Calculated properties

compound, system, theory, remark, result
aqueous half-reaction [MoCl2(OH)3(H2O)]⁻ + H⁺ + e⁻ ⇌ [MoCl2(OH)2(H2O)2]⁻, -, ωB97M-V/SMD//B3LYP-D4 with no outer waters, this method missed its lab check; the method's mean absolute error on like measurements is 0.49 V, standard reduction potential vs. SHE -0.28 V
gallium nitride (GaN), "Y dopant on a Ga site, neutral, 1e20 defects/cm³, averaged over directions", r2SCAN + T-matrix and Boltzmann transport, this method missed its lab check, phonon thermal conductivity kph at 300 K for a Casimir length of 20 nm 17.6 W/m·K; phonon thermal conductivity kph at 300 K for a Casimir length of 100 nm 40.7 W/m·K; phonon thermal conductivity kph at 300 K for a Casimir length of 1000 nm 75.6 W/m·K
the reaction SiCl2CH3* → SiClCH3* + Cl* on Si-terminated C49-TiSi2(021) (axes a < c < b), -, harmonic transition-state theory on r2SCAN+rVV10//rev-vdW-DF2, the same calculation in rev-vdW-DF2 missed its lab check on barriers; the saddle is mainly another motion than the bond's breaking, log10 of the forward rate constant in s⁻¹ at 200 °C 5.2; log10 of the forward rate constant in s⁻¹ at 300 °C 6.5; log10 of the forward rate constant in s⁻¹ at 400 °C 7.3; base-10 logarithm of the per-site reverse rate constant in s⁻¹ at 300 °C and unit coverages 1.7
wurtzite-type AlN with antimony substituted on 8.33% of the cation sites, "stress-free, one quasi-random Al44Sb4N48 cell", HSE, not checked against measurements, a-axis length 3.141 angstrom; c 5.087 angstrom
the gas-phase reaction SnCl3(acac) → SnCl3 + acac, acac: acetylacetonato, ωB97M(2)//PBE0-D3(BJ), not checked against measurements, bond dissociation enthalpy at 298 K 313.0 kJ mol⁻¹
the reaction MoF5* → MoF4* + F* on Si-terminated hexagonal MoSi2(10-11), -, RPBE//rev-vdW-DF2, the surface itself rearranges; it probably has a faster way to split; further bonds break past the saddle, transition-state energy relative to the adsorbed reactant 0.10 eV; TS energy vs. gas-phase reactant -0.84 eV
amorphous In-Ga-Zn oxide (In:Ga:Zn = 2:3:1), "In atom (neighbours O at 2.08, 2.09, 2.10 and 2.18 Å; nearest metal Ga at 2.96 Å; 1.67 Å from the defect) with the most spin in its sphere at an O vacancy holding one H (charge 0; as H on metal; the missing O was bonded to 2 In and 2 Ga; nearest metals In at 1.7 Å, Zn at 1.8 Å, Ga at 2.2 Å, Ga at 3.2 Å and Ga at 3.6 Å)", HSE06 on r2SCAN geometries, not checked against measurements; a learned potential made the glass; it may ionize in a larger cell; this method's Ga and In couplings were 30 to 70% too small in two measured radicals; the isotropic part lacks core polarization; this form is never the stable one in HSE06, ¹¹⁵In isotropic hyperfine coupling constant 1828 MHz; A_min(¹¹⁵In) (hyperfine principal value of smallest magnitude) 1749 MHz; principal value of A(¹¹⁵In) with the second-largest magnitude 1755 MHz; A_max(¹¹⁵In) (hyperfine principal value of largest magnitude) 1979 MHz
"OH-containing amorphous SiO2 (OH/Si molar ratio 1/6, cell composition Si36O75H6)", "reaction Si-O + HCl → Si-Cl + H-O of one molecule with one Si-O bond, lowest found in a search over such bonds", rev-vdW-DF2 on r2SCAN+rVV10 geometries, the same calculation in r2SCAN+rVV10 missed its lab check on reaction energies; the glass is a bond-switching model, E(product) − E(empty glass) − E(free molecule) -0.28 eV